First-principles data

Rh2Ga9 in P21/c / r2SCAN / minimum Rh–Ga interatomic distance 2.43 Å
Ba$_{3}$Zn$_{2}$In$_{3}$ in Cmcm / r2SCAN / minimum Zn–In interatomic distance 2.80 Å / minimum Ba–In interatomic distance 3.48 Å / minimum Ba–Zn interatomic distance 3.48 Å